Formula; Symmetry; Theory; Remark; Result; lab value
Cr5Ni5Rh2; C2/m; r2SCAN meta-GGA; -; states at the Fermi level 1.13 per eV per atom; -
rhombohedral Sc4Rh3Pd; R-3m, no. 166; r2SCAN meta-GGA; -; "elastic constant (C11) 197 GPa; elastic constant (C12) 123 GPa; elastic constant (C13) 106 GPa; elastic constant (C33) 214 GPa; elastic constant (C44) 26.0 GPa; elastic constant (C14) -19.9 GPa"; -
triclinic Pd14Te; P-1, no. 2; r2SCAN meta-GGA; -; formation energy -0.1 eV/atom; -
triclinic strontium orthotellurate; P-1, no. 2; r2SCAN meta-GGA; -; "mean Bader charge (Sr) 1.62 e; mean Bader charge (Te) 3.39 e; mean Bader charge (O) -1.38 e"; -
triclinic BaSnH2Cl8; P-1, no. 2; r2SCAN+rVV10; -; "band centre from the valence band top (filled shells, H 1s) -5.23 eV; electrons per atom (filled shells, Cl 3p) 5.5; band centre from the valence band top (filled shells, Cl 3p) -1.57 eV"; -
orthorhombic BaCdGeS4; Fdd2, no. 43; r2SCAN+rVV10; -; formation energy -1.2 eV/atom; -
hexagonal ZrTa2; P6_3/mmc, no. 194; r2SCAN meta-GGA; -; "states at the Fermi level per eV per atom of its element (Zr 4d) 1.64; states at the Fermi level per eV per atom of its element (Ta 5d) 1.11"; -
tetragonal LaBiO2Cl2; P4mm, no. 99; r2SCAN meta-GGA; -; "energy above hull 30 meV/atom; cohesive energy 4.87 eV/atom; density 6.49 g/cm³; formation energy with spin-orbit coupling -2.375 eV/atom"; -
cubic TmBe13; Fm-3c, no. 226; r2SCAN meta-GGA; -; "electrons per atom (filled shells, Tm 5d) 2.0; band centre from the Fermi level (filled shells, Tm 5d) -2.59 eV"; -
orthorhombic LiLaZr2N4; Cmcm, no. 63; r2SCAN meta-GGA; -; "mean Bader basin volume (Li) 2.5 Å³; mean Bader basin volume (La) 18.3 Å³; mean Bader basin volume (Zr) 10.9 Å³; mean Bader basin volume (N) 14.5 Å³"; -
monoclinic PtAuZn4; C2/m, no. 12; r2SCAN meta-GGA; -; "states at the Fermi level per eV per atom of its element (Pt 5d) 0.25; states at the Fermi level per eV per atom of its element (Au 5d) 0.059; states at the Fermi level per eV per atom of its element (Zn 3d) 0.007"; -
BaCu2S2; Fddd; HSE06 hybrid DFT; -; calculated band gap 2.1 eV; BaCu2S2 (α, Pnma): band gap = 2.3 eV
LaRhAg; Pmma; r2SCAN meta-GGA; -; "mean Bader basin volume (La) 22.2 Å³; mean Bader basin volume (Rh) 22.0 Å³; mean Bader basin volume (Ag) 26.6 Å³"; -
A15 V3Co; -; r2SCAN meta-GGA; metallic, and in good metals electrons carry most of the heat; "electronic thermal conductivity by Wiedemann Franz at 300 K 31 W/(m K); bulk over shear modulus 1.90; longitudinal sound speed 7.37 km/s; transverse sound speed 4.10 km/s; mean sound speed 4.56 km/s; Debye temperature 589 K; minimum lattice thermal conductivity 1.6 W/(m K)"; -
triclinic C14H12BrClOS; P1, no. 1; r2SCAN+rVV10; -; "bulk over shear modulus 2.21; longitudinal sound speed 3.25 km/s; transverse sound speed 1.73 km/s; mean sound speed 1.93 km/s; Debye temperature 257 K; minimum lattice thermal conductivity 0.75 W/(m K)"; -
monoclinic Hf3Zr2TaN6; C2/m, no. 12; r2SCAN meta-GGA; -; "colour CIELAB (L*) 95; colour CIELAB (a*) -1; colour CIELAB (b*) 6; colour CIELAB (C*) 6"; -